- V3Mo3Si2 (R32), Al-on-Si substitution (Al_Si), 1 of 8 replaced: BEEF-vdW near-Fermi-level density of states (DOS, window half-width ≈ 0.4 eV) 0.600 states/eV per atom
- CuCd6InO8 (P-42m), Ga-on-Cd substitution (Ga_Cd) (site 3 of 3), 1 of 12 replaced: r2SCAN near-Fermi-level density of states (DOS, window half-width ≈ 0.4 eV) 0.207 states/eV per atom, total magnetization of the cell 0.115 μB, maximum spin magnetic moment on a single atom 0.068 μB
- alpha-titanium aluminium carbide 312: r2SCAN+SOC near-Fermi-level density of states (DOS, window half-width ≈ 0.4 eV) 0.297 states/eV per atom
- Ti5VN3 (Cmmm): PBEsol near-Fermi-level density of states (DOS, window half-width ≈ 0.4 eV) 0.538 states/eV per atom
- L12 Ni3Ge (Pm-3m), Au substituting for Ni, 16.7% Au: PBEsol near-Fermi-level density of states (DOS, window half-width ≈ 0.4 eV) 0.571 states/eV per atom
- Pd4Cu3In2 (C2/m): HSE06 near-Fermi-level density of states (DOS, window half-width ≈ 0.4 eV) 0.274 states/eV per atom
- Y3Zn2Si4 (C2/m), neutral interstitial Y (Y_i), supercell size: 27 atoms: PBEsol near-Fermi-level density of states (DOS, window half-width ≈ 0.4 eV) 0.360 states/eV per atom
- LaRu2Sb2 (Cmme), Pt-on-Ru substitution (Pt_Ru) (5-fold site), 1 of 12 replaced: PBEsol near-Fermi-level density of states (DOS, window half-width ≈ 0.4 eV) 0.598 states/eV per atom
- TiClI2 (Ama2): r2SCAN near-Fermi-level density of states (DOS, window half-width ≈ 0.4 eV) 0.464 states/eV per atom, spin polarization ratio near the Fermi energy 93.59 %, maximum spin magnetic moment on a single atom 0.884 μB
- CaLaAuGe (F-43m): HSE06 near-Fermi-level density of states (DOS, window half-width ≈ 0.4 eV) 0.226 states/eV per atom
- fluorite-type CoSi2 (Fm-3m), Pt substituting for Si, 1 in 16: HSE06 near-Fermi-level density of states (DOS, window half-width ≈ 0.4 eV) 0.262 states/eV per atom
- tetragonal VIr, Li-on-vanadium substitution (Li_V), 1 of 16 replaced: r2SCAN near-Fermi-level density of states (DOS, window half-width ≈ 0.4 eV) 1.010 states/eV per atom
- MgScSe2 (P-3m1), Cl-on-Se substitution (Cl_Se) (next to 3 Mg and 3 Sc), 1 of 18 replaced: PBEsol near-Fermi-level density of states (DOS, window half-width ≈ 0.4 eV) 0.403 states/eV per atom
- NiNbGe2 (P4/nmm), neutral Ge vacancy (4-fold site), 32-atom cell: PBEsol near-Fermi-level density of states (DOS, window half-width ≈ 0.4 eV) 0.629 states/eV per atom, maximum spin magnetic moment on a single atom 0.000 μB
- HfZrAsP (P63mc), Cl substituting for P, 1 in 8: r2SCAN near-Fermi-level density of states (DOS, window half-width ≈ 0.4 eV) 0.310 states/eV per atom
- V3Te2 (I4/mmm): r2SCAN near-Fermi-level density of states (DOS, window half-width ≈ 0.4 eV) 0.669 states/eV per atom